DFT results

IrMn2 in #62 | r²SCAN | modulus of the Mn atomic spin moment with SO coupling 3.69 μB
K2Cu2PuTe4 in C2/m | r²SCAN+rVV10 | modulus of the Pu atomic spin moment with SO coupling 4.48 μB
AuCoZr in #63 | r²SCAN | modulus of the Co atomic spin moment with SO coupling 1.30 μB
Hf3Ti2Sn in Cmmm | r²SCAN | modulus of the Ti atomic spin moment with SO coupling 0.85 μB